Computed values

According to GGA-PBE, ZrTa in Cmmm (remark: doubtful: it includes the strain energy of another functional's geometry) has an energy difference ΔE with respect to the P3̄m1 phase of -90.11 meV/atom.

According to GGA-PBEsol, Pd₃CuSn₂ in Immm (remark: doubtful: it relaxed to a cell whose proportions differ from the given one's by over 8%) has a formation enthalpy of -0.40 eV/atom.

At the GGA-PBE level, WCrO₆ in Cmm2 (remark: doubtful) shows a hole eff. mass (directional harmonic avg.) of 1.862 m_0.

At the PBE+U level, KCrVO₄ in Pmmn shows a highest spin moment of any atom of 2.940 Bohr magnetons.